First-principles data

formula, space group, case, theory, result
ZrIn3, I4/mmm, +2.4% biaxial strain in the (001) plane, PET-MAD-S 1.6 (machine-learned potential), volume 22.9 Å3/atom
Al1 B1 Se4 Zn1, #82, -, r2SCAN+D4, calculated minimum direct band gap 2.866 eV